{"formula": "cubic V6GeP", "sg": "Pm-3, cubic", "xc": "DFT-r2SCAN", "occupied V d-band center [eV]": -1.52}